At the DFT (PBEsol) level, Al3As2Sb [Imm2, No. 44] shows a K0 of 65 GPa.

According to HISS, Sr2Mn3As2O2 [I-4m2, No. 119] (keeping the Ba2Mn3As2O2 lattice) has a magnetic moment per atom of 0.56 Bohr magnetons per atom.

At the TASK level, CSi11 [P-4m2] (remark: doubtful: the gap is so narrow that the bands may be crossed or inverted) shows a computed E_gap of 0.10 eV.

In experiments on unstrained CdSe (phase not stated), the band gap is 1.74 eV (bulk material). At the SCAN level, CdSe [P42/mnm, No. 136] ([110]–[001] shear strain: +1.2%) shows a computed E_gap of 1.09 eV.

According to vdW-DF-cx, Mg4RhPd2Au [R-3m, No. 166] (+2% axial strain in the [0001] direction) has a mean density of states in a window of roughly ±0.2 eV centred on EF of 0.422 states/eV per atom, an E(ε) − E(0) of 2.982 meV/atom and a uniaxial stress σ (positive in tension) of 3.032 GPa.

At the DFT (PBEsol) level, TaMnIr2 [I-4m2, No. 119] (remark: not the ground state) shows a wavenumber of the lowest-lying optical phonon at the Brillouin zone centre (negative if imaginary) of 116.1 cm-1.

At the DFT-LDA level, Mg3Nb2O8 [C2/m, No. 12] (-1.5% axial strain in the [001] direction) shows a computed Eg (direct) of 4.163 eV.

According to hybrid DFT (HSE06), Ti2WAu [Ama2, No. 40] has a computed E_gap of 0.00 eV.

At the BEEF-vdW level, Pt2InSn [P4/mmm] shows an enthalpy of formation of -0.30 eV per atom.

At the optB86b-vdW level, SrPdNi4 [P-6m2, No. 187] shows a mean density of states in a window of roughly ±0.2 eV centred on EF of 1.157 states/eV per atom, a spin polarization P close to the Fermi level of -46.81 % and a maximum spin magnetic moment on a single atom of 0.515 Bohr magnetons.

At the DFT (r2SCAN) level, MoSi5C6 [P3m1, No. 156] shows a wavenumber of the lowest-lying optical phonon at the Brillouin zone centre (negative if imaginary) of 94.26 cm-1.

According to PET-MAD-S 1.6 (machine-learned potential), Pt3Cd [Pm-3m] (+1.6% biaxial strain in the (001) plane, other dimensions held) has an E(ε) − E(0) of 9.046 meV/atom and an average in-plane stress (tensile positive) of 5.372 GPa.